First-principles data

Formula  Space group  Case  Theory  Result  experiment
RuPtPdCu  F-43m  -  MACE-MPA-0 (machine-learned potential)  elastic constant C11 122.6 GPa; elastic constant C12 216.8 GPa; elastic constant C44 78.20 GPa  -
anatase TiO2  I41/amd  +3.38% shear strain between [001] and [100]  optB88-vdW  hole mass (harmonic mean over directions) 1.483 m_e; energy relative to the unstrained cell 1.954 meV/atom; shear stress 1.601 GPa  unstrained TiO2 (anatase, I41/amd): hole mass 0.8 m_e